DFT results

At the HSE06 hybrid DFT level, Ni16InTi7O32 (P-43m) (remark: the magnetic order is undecided) shows a largest atomic moment of 1.70 μB, a magnetisation of 0.30 T and a lead of parallel spins over the best other order of -4 meV per magnetic atom.
According to r2SCAN meta-GGA, Ba6AgP2 (P-31m) (remark: the magnetic order is undecided) has a largest atomic moment of 0.06 μB, a magnetisation of 0.02 T and a size of the spin polarisation at Fermi level of 59 %.